Relaxed structures from a DFT study of these cases:
- N on O's site with added F near the interface of amorphous HfO2 on amorphous In2O3
- N on O's site near the interface of amorphous HfO2 on amorphous In2O3

They can include metastable forms and reference structures, such as a clean host or a free molecule. Learned potentials proposed many of the starting structures, and made any amorphous part.

A periodic cell (FHf40In52NO157, charge +5, net moment 1 μB), relaxed in HSE06:
251
Lattice="11 0 0 0 11 0 0 0 26.2338" pbc="T T T"
O 10.887 9.498 0.02
Hf 5.344 5.533 0.12
O 10.913 4.493 0.32
O 9.523 7.228 0.329
Hf 7.758 8.214 0.28
O 5.802 9.518 0.322
O 1.003 0.879 0.583
O 3.731 6.527 0.617
In 9.782 0.228 0.654
O 7.706 0.95 0.705
In 1.625 5.676 0.79
O 2.684 3.687 0.988
O 2.691 9.761 1.132
In 4.223 8.412 1.318
In 5.79 0.418 1.433
In 0.683 2.884 1.375
O 3.861 1.338 1.622
O 8.684 9.521 1.675
In 7.934 2.945 1.79
O 5.607 4.726 1.931
O 6.715 7.488 1.908
O 9.805 1.964 2
In 10.655 8.425 1.963
O 1.335 7.226 2.238
In 2.137 0.212 2.486
In 4.229 3.213 2.61
O 6.253 2.164 2.715
O 0.829 4.671 2.788
O 0.265 10.176 3.141
O 8.25 4.511 3.194
O 1.325 1.986 3.264
In 6.611 5.942 3.317
O 4.187 7.829 3.335
In 7.459 9.052 3.336
O 5.81 10.366 3.342
O 9.652 7.446 3.594
In 10.143 5.44 3.668
In 2.482 6.626 3.811
In 10.348 1.439 3.955
O 3.421 4.697 4.041
O 4.238 2.209 4.539
In 1.567 3.676 4.537
O 2.717 10.645 4.527
In 6.223 1.12 4.58
O 6.87 7.524 4.685
O 8.39 1.448 4.799
O 10.341 3.479 4.846
In 4.306 9.268 4.859
In 0.854 9.621 5.104
O 8.341 9.678 5.097
O 6.294 5.055 5.214
In 8.183 3.662 5.277
O 2.34 8.087 5.372
O 1.127 5.646 5.463
In 8.908 7.739 5.65
O 10.942 0.499 5.701
In 4.67 3.883 5.749
O 9.12 5.625 5.709
In 3.235 1.036 6.081
O 6.549 2.663 6.077
O 5.17 10.987 6.101
O 1.852 2.663 6.333
In 9.003 0.041 6.432
In 5.879 6.709 6.455
O 10.571 8.763 6.566
In 10.713 4.803 6.835
O 4.747 8.401 6.751
O 4.117 5.535 6.992
In 2.358 6.722 6.98
O 4.229 2.555 7.433
O 7.423 7.782 7.444
In 0.47 1.627 7.542
O 9.888 3.057 7.646
O 2.021 10.982 7.595
O 7.514 0.167 7.918
In 6.125 1.768 7.897
In 5.901 9.692 7.89
O 1.506 4.962 8.131
O 10.172 0.123 8.29
O 9.769 5.78 8.536
In 0.473 9.412 8.462
In 3.052 3.739 8.592
O 1.43 7.581 8.605
O 4.911 0.324 8.996
O 6.953 3.266 9.023
In 8.637 7.378 8.995
O 1.675 2.208 9.366
In 8.913 3.712 9.415
In 2.812 0.378 9.532
O 5.03 7.101 9.57
In 0.648 5.925 9.761
O 9.758 8.921 9.782
O 3.989 9.023 9.833
N 3.937 7.745 9.881
O 6.875 9.523 9.889
In 8.72 10.856 9.862
O 4.226 4.158 10.222
O 1.35 10.117 10.319
O 10.47 4.359 10.557
O 9.514 1.704 10.67
In 5.91 3.272 10.869
In 0.499 2.686 11.046
O 8.188 6.955 11.04
O 3.286 7.255 10.951
In 5.448 10.827 11.022
In 6.346 7.824 11.082
O 3.676 0.862 11.408
O 6.701 1.4 11.414
O 7.736 4.078 11.46
O 1.795 4.677 11.511
O 0.509 7.104 11.474
In 1.848 8.76 11.735
In 9.734 8.234 11.849
In 3.709 5.269 11.949
F 5.721 6.048 12.027
O 8.688 10.112 12.207
In 8.369 2.278 12.369
O 5.667 9.239 12.432
O 1.05 1.742 12.795
O 4.625 3.54 12.939
In 0.422 5.459 12.935
In 3.136 2.073 13.008
In 8.304 5.309 13.003
O 10.02 3.923 13.198
O 0.245 9.085 13.214
O 3.058 8.998 13.394
O 9.585 6.875 13.481
In 7.184 9.679 13.725
In 10.181 10.723 13.698
O 9.34 1.525 14.025
O 3.861 6.037 13.994
O 7.16 2.982 14.081
O 1.61 3.959 14.215
O 6.96 5.52 14.523
O 3.738 0.887 14.576
Hf 0.156 2.655 14.606
Hf 4.253 7.98 14.655
Hf 5.519 4.035 14.786
O 0.841 6.358 14.81
O 8.942 9.268 14.837
In 2.251 10.386 14.756
O 6.22 8.068 14.877
O 0.553 0.51 15.14
O 6.996 0.17 15.17
Hf 10.511 7.83 15.274
Hf 2.494 5.359 15.522
Hf 8.016 2.092 15.708
O 1.23 8.836 15.743
O 9.646 3.485 15.779
O 3.662 3.705 15.829
O 3.927 9.641 16.025
Hf 4.966 0.547 16.248
O 5.954 2.503 16.247
O 9.178 6.395 16.229
Hf 7.125 6.713 16.266
O 3.384 7.121 16.264
O 9.296 0.734 16.619
O 0.987 2.45 16.552
O 5.692 5.266 16.581
Hf 8.232 10.012 16.712
O 9.955 8.913 17.064
Hf 0.228 0.803 17.438
Hf 9.346 4.665 17.365
O 1.909 4.978 17.391
O 7.154 8.389 17.357
Hf 2.361 8.499 17.408
O 3.631 1.029 17.595
O 8.003 3.145 17.569
O 6.371 10.867 17.551
Hf 2.643 3.037 17.658
Hf 6.244 3.986 18.013
O 1.43 10.275 18.01
O 0.848 7.369 18.122
O 7.599 5.618 18.185
O 4.46 3.31 18.544
O 10.678 4.405 18.748
O 8.54 10.095 18.842
O 1.548 1.629 18.926
O 10.126 1.473 19.031
Hf 10.259 8.535 19.058
Hf 6.521 9.627 19.134
O 3.258 8.972 19.205
Hf 1.321 5.734 19.367
Hf 2.947 0.071 19.455
O 5.845 7.815 19.531
O 2.188 3.81 19.623
O 3.234 6.206 19.636
O 9.02 7.231 19.826
O 4.978 10.692 19.922
Hf 0.264 2.879 20.137
O 6.14 4.461 20.068
Hf 7.143 6.382 20.272
Hf 8.965 0.512 20.434
O 10.574 9.947 20.413
Hf 4.133 3.595 20.518
O 7.237 1.741 20.597
O 0.479 7.467 20.603
Hf 4.056 7.598 20.641
O 3.679 1.635 20.811
O 7.208 10.191 21.034
O 0.35 4.893 21.133
O 2.009 10.648 21.25
O 9.623 2.404 21.309
O 8.48 5.096 21.256
Hf 5.669 0.726 21.558
O 5.498 6.591 21.649
Hf 7.489 3.444 21.805
O 3.239 4.659 21.933
Hf 9.902 6.513 21.869
Hf 0.9 9.059 21.873
O 1.122 2.408 21.966
O 7.837 7.534 22
O 5.414 2.816 22.121
O 2.77 7.952 22.157
O 9.284 0.093 22.387
O 10.027 8.487 22.687
O 4.287 10.876 22.746
Hf 2.531 1.042 22.821
Hf 8.049 9.51 22.897
Hf 1.348 4.414 22.977
O 6.528 4.727 23.215
O 0.558 6.389 23.218
Hf 10.262 1.708 23.267
O 6.786 0.268 23.488
O 8.259 2.711 23.459
Hf 6.629 6.731 23.495
Hf 4.468 4.359 23.558
O 6.187 8.769 23.676
O 0.847 0.488 23.772
O 3.022 2.792 23.791
O 10.777 3.594 23.919
O 9.076 6.266 23.911
O 1.176 8.934 23.934
O 4.699 6.327 24.231
Hf 2.641 7.256 24.166
O 2.564 5.198 24.384
Hf 5.039 10.267 24.561
Hf 10.457 7.841 24.76
O 8.592 9.012 24.811
O 3.154 0.434 24.866
O 9.383 1.083 25.018
Hf 7.438 1.706 25.02
O 3.53 8.891 25.032
In 9.414 4.635 25.172
O 4.955 3.816 25.463
O 5.503 1.091 25.564
O 6.872 6.597 25.596
Hf 1.742 10.165 25.567
O 1.222 7.192 25.654
In 3.547 2.234 25.877
O 7.856 3.563 26.037

A periodic cell (FHf40In52NO157, charge +4), relaxed in HSE06:
251
Lattice="11 0 0 0 11 0 0 0 26.2338" pbc="T T T"
O 10.897 9.514 0.041
Hf 7.72 8.191 0.25
Hf 5.452 5.596 0.258
O 9.522 7.219 0.335
O 5.836 9.527 0.267
O 10.972 4.563 0.394
In 9.841 0.25 0.629
O 1.076 0.855 0.573
O 3.78 6.558 0.583
O 7.745 0.884 0.741
In 1.733 5.715 0.705
O 2.708 3.707 0.996
O 2.791 9.707 1.154
In 5.737 0.408 1.376
In 0.761 2.901 1.367
In 4.336 8.369 1.46
O 3.79 1.32 1.588
O 6.422 7.306 1.663
O 8.658 9.382 1.714
O 9.925 1.991 1.886
In 10.694 8.371 1.927
In 7.957 2.854 1.981
O 5.527 4.722 2.05
O 1.447 7.271 2.179
In 2.142 0.186 2.463
O 6.11 2.105 2.617
In 4.202 3.147 2.636
O 0.955 4.752 2.869
O 0.232 10.178 3.087
O 8.187 4.69 3.157
O 5.639 10.251 3.216
O 1.343 1.969 3.282
In 6.397 6.048 3.402
In 7.463 9.238 3.351
O 4.264 7.584 3.47
In 10.142 5.381 3.611
O 9.959 7.456 3.749
In 2.39 6.496 3.815
In 10.313 1.478 3.919
O 8.283 1.946 4.031
O 3.459 4.598 4.136
In 6.323 0.993 4.516
O 7.105 7.63 4.531
O 2.692 10.558 4.514
O 4.283 2.097 4.574
In 1.581 3.621 4.592
O 10.402 3.49 4.834
In 4.241 9.106 4.926
In 0.817 9.578 5.016
O 7.857 10.424 4.993
In 8.127 3.712 5.19
O 6.278 5.156 5.387
O 2.277 8.043 5.378
O 1.196 5.591 5.537
In 8.906 7.555 5.622
O 10.804 0.474 5.664
O 9.109 5.511 5.739
In 4.726 3.788 5.758
O 6.617 2.513 6.026
In 3.246 0.949 6.055
O 5.123 10.813 6.106
O 1.876 2.591 6.386
O 10.351 8.882 6.453
In 9.081 10.662 6.584
O 4.714 8.171 6.838
In 10.721 4.739 6.87
In 5.909 6.493 6.985
In 2.41 6.648 6.995
O 4.083 5.316 7.186
O 7.543 7.968 7.269
O 4.25 2.446 7.441
In 0.463 1.53 7.52
O 9.901 2.936 7.577
O 1.99 10.923 7.572
In 6.097 1.606 7.849
In 5.937 9.592 7.782
O 7.531 0.061 7.983
O 1.48 4.943 8.168
O 9.995 6.094 8.33
O 10.204 0.022 8.376
In 3.008 3.673 8.522
In 0.412 9.28 8.521
O 1.553 7.599 8.602
O 6.997 3.181 8.793
O 4.88 0.167 9.007
In 8.447 7.156 8.989
O 6.46 6.275 9.098
O 1.658 2.184 9.422
In 8.94 3.175 9.408
In 2.736 0.347 9.508
In 0.584 5.981 9.732
O 9.652 8.722 9.74
O 6.755 9.316 9.845
O 3.804 8.75 9.898
In 8.672 10.599 9.903
In 6.096 4.459 10.091
O 4.109 4.141 10.236
O 10.407 4.252 10.263
O 1.256 10.087 10.316
N 4.091 7.712 10.445
O 9.046 1.5 10.672
In 6.33 7.607 11.002
In 5.395 10.616 11.004
In 0.615 2.939 11.171
O 8.189 6.774 11.2
O 3.215 7.199 11.179
O 3.56 0.474 11.42
O 7.639 3.941 11.38
O 1.664 4.794 11.509
O 0.463 7.151 11.47
In 1.708 8.854 11.84
F 5.611 5.805 11.856
In 9.64 8.135 11.9
In 3.588 5.065 12.102
O 8.7 10 12.127
In 7.883 2.103 12.35
O 6.469 0.632 12.385
O 5.59 8.929 12.414
O 1.196 1.845 12.785
In 3.323 1.838 12.9
O 10.12 3.954 13.04
In 8.305 5.174 12.989
O 4.481 3.488 13.117
In 0.391 5.613 13.062
O 0.143 9.088 13.303
O 2.996 9.069 13.426
O 9.593 6.806 13.554
In 7.036 9.893 13.593
In 10.059 10.764 13.688
O 9.267 1.612 13.908
O 3.913 6.042 14.035
O 7.162 3.154 14.085
O 1.516 4.133 14.286
O 6.912 5.649 14.449
O 3.736 0.883 14.631
Hf 0.154 2.707 14.551
Hf 4.258 8.046 14.639
Hf 5.462 4.144 14.813
O 8.827 9.333 14.797
In 2.21 10.453 14.821
O 0.892 6.548 14.87
O 6.188 8.219 14.952
O 0.491 0.58 15.062
O 6.982 0.274 15.22
Hf 10.479 7.945 15.28
Hf 2.476 5.443 15.585
Hf 8.011 2.172 15.678
O 9.651 3.571 15.714
O 1.197 8.944 15.794
O 3.635 3.796 15.907
O 3.905 9.694 16.055
O 5.941 2.585 16.241
O 9.173 6.473 16.24
Hf 7.124 6.807 16.223
Hf 4.97 0.607 16.279
O 3.385 7.197 16.269
O 0.99 2.48 16.532
O 9.28 0.81 16.592
O 5.709 5.353 16.584
Hf 8.18 10.087 16.68
O 9.933 9.017 17.043
Hf 9.351 4.733 17.343
Hf 0.199 0.875 17.446
O 1.855 5.042 17.426
O 7.196 8.437 17.39
Hf 2.36 8.573 17.415
O 8.01 3.212 17.53
O 3.643 1.113 17.632
O 6.346 10.899 17.577
Hf 2.628 3.104 17.685
Hf 6.248 4.049 18.01
O 1.435 10.366 18.009
O 0.832 7.448 18.131
O 7.612 5.662 18.187
O 4.449 3.412 18.561
O 10.653 4.467 18.762
O 8.542 10.178 18.838
O 1.53 1.702 18.939
O 10.111 1.548 19.038
Hf 10.236 8.603 19.041
O 3.251 9.048 19.208
Hf 6.54 9.67 19.153
Hf 1.295 5.806 19.387
Hf 2.95 0.145 19.465
O 5.848 7.862 19.515
O 3.211 6.277 19.629
O 2.178 3.883 19.655
O 9.012 7.296 19.821
O 4.985 10.733 19.947
O 6.158 4.499 20.07
Hf 0.258 2.948 20.157
Hf 7.156 6.422 20.255
Hf 8.969 0.565 20.447
O 10.573 10.001 20.406
Hf 4.139 3.664 20.547
O 7.248 1.793 20.616
O 0.462 7.519 20.605
Hf 4.056 7.666 20.617
O 3.685 1.702 20.808
O 7.226 10.237 21.048
O 0.332 4.943 21.158
O 9.625 2.459 21.335
O 8.483 5.143 21.263
O 2.002 10.717 21.253
Hf 5.68 0.779 21.576
O 5.495 6.633 21.6
Hf 7.495 3.493 21.836
Hf 9.913 6.552 21.885
Hf 0.899 9.116 21.869
O 1.131 2.478 21.986
O 3.246 4.717 21.981
O 7.846 7.566 22.013
O 5.419 2.86 22.136
O 2.776 8.035 22.124
O 9.298 0.14 22.397
O 10.03 8.53 22.694
O 4.288 10.937 22.747
Hf 2.528 1.087 22.837
Hf 8.057 9.559 22.908
Hf 1.356 4.46 23.01
O 6.513 4.777 23.209
O 0.647 6.464 23.191
Hf 10.27 1.766 23.285
Hf 6.562 6.788 23.448
O 6.8 0.31 23.505
O 8.255 2.767 23.505
Hf 4.476 4.407 23.623
O 6.181 8.823 23.64
O 0.848 0.549 23.769
O 3.04 2.831 23.822
O 9.21 6.272 23.925
O 1.17 8.999 23.922
O 10.795 3.642 23.978
Hf 2.643 7.296 24.12
O 4.654 6.407 24.152
O 2.544 5.229 24.461
Hf 5.047 10.302 24.554
Hf 10.47 7.871 24.752
O 8.582 9.016 24.824
O 3.162 0.456 24.879
O 9.4 1.108 25.018
O 3.534 8.935 24.961
Hf 7.472 1.758 25.092
In 9.43 4.681 25.276
O 4.987 3.907 25.528
O 6.934 6.571 25.488
O 5.515 1.15 25.566
O 1.245 7.283 25.647
Hf 1.807 10.137 25.597
In 3.578 2.271 25.876
O 7.914 3.548 26.167

A periodic cell (FHf40In52NO157, charge +4), relaxed in HSE06:
251
Lattice="11 0 0 0 11 0 0 0 26.2338" pbc="T T T"
O 10.892 9.506 0.029
Hf 5.362 5.541 0.105
O 10.912 4.495 0.318
O 9.528 7.235 0.328
Hf 7.763 8.21 0.257
O 5.806 9.533 0.33
O 1.001 0.89 0.599
O 3.74 6.514 0.615
In 9.787 0.234 0.666
O 7.707 0.952 0.717
In 1.631 5.67 0.773
O 2.675 3.684 0.993
O 2.68 9.774 1.139
In 4.209 8.415 1.284
In 5.788 0.426 1.448
In 0.674 2.895 1.395
O 3.863 1.349 1.637
O 8.672 9.513 1.68
In 7.93 2.938 1.793
O 5.63 4.684 1.898
O 6.689 7.462 1.857
O 9.802 1.961 2.024
In 10.658 8.431 1.963
O 1.32 7.207 2.232
In 2.123 0.228 2.491
In 4.233 3.211 2.632
O 6.266 2.15 2.756
O 0.81 4.66 2.802
O 8.291 4.505 3.181
O 0.261 10.185 3.154
O 1.319 1.995 3.292
In 6.647 5.901 3.259
O 4.155 7.851 3.306
In 7.436 9.046 3.321
O 5.781 10.369 3.367
O 9.664 7.487 3.621
In 10.155 5.472 3.69
In 2.479 6.63 3.808
In 10.336 1.482 3.994
O 3.416 4.692 4.019
In 6.25 1.11 4.633
O 4.241 2.203 4.579
In 1.575 3.69 4.559
O 6.891 7.477 4.6
O 2.711 10.688 4.559
In 4.285 9.3 4.811
O 8.395 1.468 4.852
O 10.341 3.498 4.9
In 0.851 9.658 5.118
O 6.317 5 5.152
O 8.155 9.717 5.153
In 8.165 3.671 5.297
O 2.307 8.111 5.362
O 1.12 5.666 5.456
O 10.944 0.554 5.74
O 9.125 5.653 5.704
In 8.878 7.773 5.668
In 4.687 3.854 5.785
In 3.228 1.057 6.143
O 6.542 2.657 6.149
O 5.176 0.041 6.175
In 5.89 6.703 6.347
O 1.856 2.702 6.381
O 10.447 8.958 6.548
In 9.042 10.969 6.483
O 4.785 8.429 6.644
In 10.687 4.843 6.83
O 4.13 5.563 6.841
In 2.404 6.74 6.976
O 7.421 7.762 7.316
O 4.205 2.555 7.537
In 0.438 1.69 7.584
O 2.002 0.024 7.656
O 9.894 3.149 7.722
In 5.945 9.718 7.808
O 7.543 0.205 8.022
In 6.121 1.795 7.994
O 1.465 5.03 8.144
O 10.182 0.174 8.377
O 1.271 7.63 8.44
In 0.448 9.48 8.507
O 9.473 5.909 8.626
In 2.945 3.718 8.672
O 6.934 3.356 9.04
N 4.058 7.435 8.957
O 4.883 0.226 9.111
O 5.085 6.786 9.242
In 8.26 7.559 9.151
O 1.576 2.221 9.42
In 8.915 3.834 9.48
In 2.76 0.431 9.606
In 0.385 6.132 9.578
O 3.905 8.469 9.609
O 6.799 9.178 9.687
O 9.746 8.896 9.794
In 8.725 10.939 9.95
O 4.181 4.278 10.199
O 1.502 9.967 10.379
O 10.577 4.509 10.587
O 9.517 1.81 10.695
In 5.915 3.436 10.895
In 5.758 7.886 11.083
In 5.364 0.135 11.171
In 0.435 2.707 11.184
O 6.809 1.522 11.32
O 7.879 7.26 11.264
O 3.585 1.123 11.424
O 7.836 4.157 11.431
O 0.686 7.025 11.432
F 5.843 5.799 11.798
In 9.779 8.238 11.82
In 2.029 8.617 11.837
O 1.92 4.2 11.882
In 3.682 5.263 12.015
O 3.808 7.357 12.094
O 8.801 10.204 12.106
O 5.702 9.528 12.37
In 8.427 2.416 12.466
In 7.952 5.708 12.741
O 0.916 1.434 12.844
In 0.323 5.347 12.835
O 4.718 3.519 12.888
In 2.979 2.293 13.094
O 10.24 3.593 13.066
O 0.208 8.985 13.222
O 9.649 6.738 13.329
In 10.449 10.863 13.399
O 3.05 9.272 13.496
In 7.264 9.729 13.65
O 9.277 1.395 14.082
O 7.146 2.974 14.104
O 4.038 5.749 14.152
O 1.68 3.698 14.369
Hf 4.196 7.86 14.398
O 6.932 5.542 14.467
O 3.755 1.04 14.614
Hf 0.113 2.538 14.694
O 0.879 6.276 14.677
O 6.14 8.055 14.703
Hf 5.487 4.05 14.78
O 8.894 9.143 14.794
In 2.305 10.517 14.912
O 6.977 0.14 15.17
O 0.507 0.455 15.244
Hf 10.553 7.846 15.178
Hf 2.49 5.287 15.53
Hf 7.992 2.071 15.722
O 9.627 3.496 15.731
O 1.242 8.801 15.71
O 3.692 3.672 15.928
O 3.346 7.125 16.111
O 3.929 9.677 16.094
Hf 4.981 0.536 16.243
O 9.174 6.405 16.164
Hf 7.118 6.742 16.178
O 5.971 2.507 16.288
O 5.732 5.285 16.569
O 9.266 0.737 16.68
O 0.93 2.417 16.673
Hf 8.261 9.988 16.655
O 9.983 8.907 17.024
Hf 9.353 4.69 17.33
O 7.102 8.414 17.275
Hf 2.419 8.487 17.34
O 1.915 4.961 17.402
Hf 0.197 0.752 17.49
O 3.639 1.029 17.625
O 8.033 3.17 17.572
O 6.415 10.911 17.565
Hf 2.655 2.991 17.678
Hf 6.258 3.989 17.989
O 1.461 10.242 17.99
O 0.89 7.358 18.111
O 7.621 5.64 18.165
O 4.477 3.318 18.561
O 10.67 4.418 18.745
O 8.562 10.04 18.833
O 1.538 1.57 18.993
Hf 10.296 8.518 19.02
O 10.103 1.478 19.06
Hf 6.538 9.628 19.096
O 3.275 8.935 19.19
Hf 1.336 5.723 19.347
Hf 2.954 0.041 19.444
O 5.874 7.807 19.514
O 2.187 3.784 19.628
O 3.265 6.16 19.643
O 9.065 7.209 19.816
O 4.986 10.668 19.924
Hf 0.258 2.875 20.134
O 6.176 4.454 20.063
Hf 7.174 6.371 20.231
Hf 8.965 0.49 20.432
O 10.605 9.932 20.386
Hf 4.146 3.597 20.515
O 7.247 1.731 20.604
O 0.507 7.454 20.594
Hf 4.075 7.582 20.616
O 3.701 1.627 20.812
O 7.218 10.188 21.024
O 0.356 4.889 21.136
O 9.62 2.406 21.324
O 8.491 5.099 21.268
O 2.032 10.632 21.266
Hf 5.669 0.722 21.54
O 5.522 6.575 21.632
Hf 7.503 3.44 21.797
Hf 9.923 6.512 21.849
O 3.242 4.653 21.94
Hf 0.92 9.042 21.855
O 1.12 2.4 21.974
O 7.853 7.542 21.985
O 5.426 2.82 22.118
O 2.8 7.942 22.149
O 9.306 0.081 22.383
O 10.046 8.484 22.676
Hf 2.537 1.039 22.819
O 4.301 10.883 22.757
Hf 8.059 9.504 22.886
Hf 1.358 4.413 22.973
O 6.541 4.718 23.228
O 0.586 6.398 23.209
Hf 10.27 1.709 23.266
O 6.8 0.262 23.498
O 8.266 2.71 23.466
Hf 6.637 6.725 23.459
Hf 4.48 4.353 23.553
O 6.2 8.765 23.684
O 0.86 0.5 23.797
O 3.034 2.787 23.794
O 10.786 3.594 23.922
O 9.106 6.267 23.905
O 1.192 8.939 23.926
O 4.706 6.327 24.219
Hf 2.652 7.253 24.153
O 2.568 5.196 24.39
Hf 5.052 10.274 24.564
Hf 10.469 7.837 24.747
O 8.612 9.014 24.802
O 3.166 0.433 24.879
O 9.389 1.081 25.026
Hf 7.446 1.7 25.019
O 3.539 8.887 25.047
In 9.414 4.631 25.163
O 4.955 3.821 25.463
O 5.509 1.098 25.574
O 6.893 6.593 25.564
O 1.23 7.198 25.649
Hf 1.743 10.169 25.56
In 3.547 2.242 25.881
O 7.862 3.559 26.041

A periodic cell (FHf40In52NO157, charge +3, net moment 1 μB), relaxed in HSE06:
251
Lattice="11 0 0 0 11 0 0 0 26.2338" pbc="T T T"
O 10.902 9.515 0.043
Hf 7.719 8.199 0.248
Hf 5.438 5.609 0.252
O 9.522 7.224 0.334
O 5.842 9.53 0.256
O 10.973 4.566 0.392
In 9.846 0.252 0.624
O 1.08 0.857 0.569
O 3.773 6.577 0.592
O 7.749 0.883 0.733
In 1.725 5.728 0.73
O 2.706 3.716 0.992
O 2.8 9.711 1.153
In 5.739 0.413 1.369
In 0.762 2.905 1.368
In 4.347 8.38 1.49
O 3.788 1.325 1.581
O 6.419 7.322 1.677
O 8.654 9.383 1.716
O 9.925 1.992 1.88
In 10.682 8.377 1.939
In 7.956 2.857 1.983
O 5.521 4.731 2.044
O 1.441 7.287 2.195
In 2.141 0.186 2.467
O 6.107 2.109 2.61
In 4.199 3.15 2.637
O 0.952 4.767 2.869
O 0.225 10.186 3.09
O 8.181 4.687 3.159
O 5.635 10.246 3.188
O 1.343 1.975 3.275
In 6.406 6.035 3.409
In 7.451 9.223 3.352
O 4.25 7.587 3.491
In 10.132 5.382 3.623
In 2.376 6.5 3.837
O 9.934 7.456 3.752
In 10.307 1.477 3.915
O 8.275 1.948 4.026
O 3.456 4.591 4.134
In 6.31 0.983 4.515
O 7.093 7.623 4.54
O 2.677 10.558 4.51
O 4.282 2.083 4.571
In 1.573 3.626 4.598
O 10.397 3.49 4.813
In 4.216 9.094 4.96
In 0.801 9.592 5.034
O 7.843 10.428 4.979
In 8.13 3.694 5.215
O 6.284 5.138 5.394
O 2.26 8.052 5.392
O 1.206 5.595 5.548
In 8.886 7.548 5.646
O 10.774 0.475 5.662
O 9.111 5.505 5.738
In 4.724 3.774 5.762
O 6.614 2.483 6.038
In 3.232 0.94 6.062
O 5.101 10.777 6.099
O 1.855 2.581 6.379
O 10.324 8.886 6.448
In 9.047 10.656 6.59
In 10.725 4.765 6.89
O 4.677 8.136 6.874
In 5.901 6.467 7.013
In 2.439 6.669 7.027
O 4.079 5.295 7.178
O 7.519 7.956 7.287
O 4.231 2.432 7.428
In 0.438 1.528 7.521
O 9.876 2.954 7.546
O 1.961 10.914 7.555
In 5.892 9.565 7.835
In 6.061 1.572 7.867
O 7.498 0.029 7.994
O 1.49 4.949 8.168
O 10 6.133 8.331
O 10.166 0.031 8.369
In 2.988 3.644 8.531
In 0.375 9.284 8.539
O 1.542 7.62 8.604
O 6.98 3.135 8.8
O 4.843 0.142 8.997
In 8.421 7.144 9.027
O 6.478 6.216 9.089
O 1.609 2.164 9.396
In 8.924 3.171 9.392
In 2.698 0.308 9.515
In 0.604 5.979 9.735
O 9.619 8.727 9.734
O 6.717 9.306 9.89
In 8.632 10.604 9.924
In 6.085 4.423 10.095
O 4.105 4.086 10.226
O 10.393 4.257 10.23
O 1.183 10.104 10.335
O 3.74 8.973 10.392
N 4.106 7.716 10.46
O 9.092 1.514 10.675
In 6.238 7.596 11.032
In 5.266 10.536 11.056
In 0.552 2.902 11.153
O 8.147 6.82 11.235
O 3.197 7.047 11.16
O 3.538 0.622 11.398
O 7.657 3.934 11.362
O 1.641 4.72 11.52
O 0.465 7.131 11.461
In 1.837 8.777 11.749
F 5.654 5.736 11.875
In 9.675 8.152 11.888
In 3.579 5.094 12.053
O 8.76 10.025 12.109
O 6.505 0.584 12.299
In 7.878 2.097 12.338
O 5.624 8.878 12.576
O 1.114 1.82 12.79
In 3.247 1.91 12.92
O 10.101 3.966 13.039
In 8.302 5.212 12.952
O 4.453 3.522 13.115
In 0.397 5.603 13.052
O 0.21 9.091 13.274
O 3.027 9.066 13.426
O 9.611 6.824 13.548
In 7.107 9.925 13.567
In 10.146 10.788 13.623
O 9.263 1.598 13.906
O 7.135 3.131 14.065
O 3.968 6.036 14.05
O 1.521 4.12 14.293
O 6.945 5.642 14.462
O 3.717 0.905 14.617
Hf 0.139 2.717 14.553
Hf 4.331 8.054 14.595
Hf 5.462 4.163 14.791
O 8.872 9.37 14.774
In 2.214 10.434 14.772
O 0.907 6.545 14.856
O 0.507 0.586 15.084
O 6.238 8.23 15.053
O 6.981 0.283 15.205
Hf 10.497 7.957 15.253
Hf 2.502 5.464 15.569
Hf 8.003 2.171 15.664
O 9.636 3.576 15.702
O 1.202 8.95 15.791
O 3.64 3.8 15.905
O 3.919 9.709 16.036
O 5.943 2.592 16.24
O 9.198 6.477 16.246
Hf 7.142 6.806 16.244
O 3.403 7.219 16.242
Hf 4.963 0.601 16.252
O 0.973 2.501 16.543
O 9.272 0.813 16.599
O 5.717 5.356 16.589
Hf 8.187 10.083 16.655
O 9.949 9.03 17.033
Hf 9.358 4.731 17.336
Hf 0.204 0.869 17.427
O 1.881 5.059 17.419
O 7.266 8.422 17.447
Hf 2.383 8.583 17.387
O 8.017 3.21 17.527
O 3.651 1.116 17.621
O 6.342 10.871 17.55
Hf 2.634 3.112 17.667
Hf 6.252 4.042 17.996
O 1.448 10.37 18.007
O 0.854 7.46 18.131
O 7.625 5.652 18.198
O 4.453 3.409 18.558
O 10.667 4.472 18.753
O 8.555 10.197 18.833
O 1.541 1.702 18.931
O 10.123 1.55 19.033
Hf 10.246 8.606 19.026
Hf 6.56 9.668 19.138
O 3.264 9.045 19.199
Hf 2.959 0.146 19.446
Hf 1.308 5.813 19.373
O 5.855 7.864 19.522
O 2.184 3.886 19.646
O 3.226 6.269 19.642
O 9.032 7.293 19.827
O 4.997 10.739 19.933
Hf 0.269 2.949 20.142
O 6.162 4.499 20.068
Hf 7.164 6.421 20.246
Hf 8.98 0.568 20.436
O 10.581 9.999 20.401
Hf 4.144 3.668 20.538
O 7.256 1.794 20.611
O 0.476 7.523 20.605
Hf 4.064 7.67 20.615
O 3.692 1.702 20.804
O 7.233 10.238 21.044
O 0.339 4.949 21.151
O 2.013 10.716 21.246
O 9.635 2.464 21.328
O 8.486 5.146 21.266
Hf 5.684 0.778 21.561
O 5.502 6.631 21.605
Hf 7.498 3.494 21.83
Hf 9.919 6.559 21.874
Hf 0.906 9.12 21.865
O 1.138 2.482 21.979
O 3.25 4.713 21.977
O 7.852 7.57 22.009
O 5.425 2.861 22.131
O 2.783 8.036 22.128
O 9.305 0.142 22.391
O 10.035 8.534 22.692
O 4.298 10.939 22.741
Hf 2.536 1.088 22.826
Hf 8.061 9.562 22.901
Hf 1.359 4.465 23
O 6.519 4.775 23.213
O 0.645 6.465 23.192
Hf 10.277 1.768 23.274
Hf 6.575 6.785 23.445
O 6.809 0.308 23.505
O 8.261 2.766 23.498
Hf 4.48 4.408 23.618
O 6.186 8.821 23.637
O 0.855 0.549 23.755
O 3.049 2.83 23.819
O 9.204 6.276 23.924
O 1.173 8.997 23.924
O 10.801 3.644 23.973
Hf 2.646 7.297 24.122
O 4.665 6.406 24.162
O 2.551 5.231 24.447
Hf 5.053 10.302 24.55
Hf 10.472 7.872 24.752
O 8.585 9.02 24.822
O 3.165 0.456 24.874
O 9.41 1.109 25.011
O 3.538 8.938 24.955
Hf 7.479 1.756 25.086
In 9.434 4.681 25.27
O 4.984 3.914 25.528
O 6.933 6.575 25.496
O 5.518 1.155 25.56
O 1.246 7.278 25.648
Hf 1.814 10.137 25.598
In 3.577 2.275 25.873
O 7.922 3.543 26.162
